Within GGA-PBEsol, MoCo2 (P63/mmc) is found to have a softest optical mode frequency at q = 0 (negative if unstable) of 71.89 cm⁻¹. Within r²SCAN, HInO2 (Pnnm) (on the lattice of HGaO2) is found to have a softest optical mode frequency at q = 0 (negative if unstable) of 33.59 cm⁻¹, a mean clamped-ion dielectric constant of 3.603 and an isotropically averaged refractive index n(λ → ∞) of 1.898. Within TPSS, wurtzite AlSb (P63mc) is found to have a softest optical mode frequency at q = 0 (negative if unstable) of 47.02 cm⁻¹. trigonal SnZn2Se2Te (P-3m1, trigonal) was studied in SevenNet-l3i5 (machine-learned potential), where its softest optical mode frequency at q = 0 (negative if unstable) equals -70.84 cm⁻¹.